Simulation summary

Calculations on MnGe2O6 (space group P42/mnm) with r²SCAN+U yield an E_f of -1.89 eV/atom.
Calculations on CsLaO4Si (space group Pnma) with r2SCAN yield an E_f of -3.07 eV/atom.
Calculations on NaMo2N3 (space group P63/mmc) with r²SCAN+rVV10 yield an E_f of -0.71 eV/atom.
Calculations on Ge5N8Zn2 (space group Cmc21) with r2SCAN yield an E_f of -0.18 eV/atom.
With r²SCAN+rVV10, we obtain for Be2Se3Zn (space group Imm2) an E_f of -0.89 eV/atom.
Calculations on Al2BiLaO6 (space group R3) with r²SCANh yield an E_f of -2.95 eV/atom.
With r2SCAN, we obtain for B2NiRuTa (space group Imm2) an E_f of -0.56 eV/atom.
With r2SCAN, we obtain for BaGa3Sr (space group Cmcm) an E_f of -0.54 eV/atom.
With HSE06+D3, we obtain for CF6O (space group Imm2) an E_f of -1.23 eV/atom.
With PBEsol, we obtain for Bi4Ca2Hf3O8Y3 (space group Amm2) an E_f of -2.54 eV/atom.
With r²SCAN+rVV10, we obtain for S2Sc4Se3 (space group R-3m) an E_f of -1.97 eV/atom.
Calculations on BaCdTe2 (space group Pnma) with r²SCAN+rVV10 yield an E_f of -1.28 eV/atom.
With rev-vdW-DF2, we obtain for AsPSi2 (space group R3m) an E_f of -0.09 eV/atom.
Calculations on CsRbAl6Ge2Sb4 (space group C2/c) with HSE06 yield an E_f of -0.20 eV/atom.
With r²SCAN+rVV10, we obtain for La2ZrS5 (space group Pnma) an E_f of -2.33 eV/atom.
With r²SCANh, we obtain for GaLa2N3 (space group Pnma) (spin polarisation off) an E_f of -1.25 eV/atom.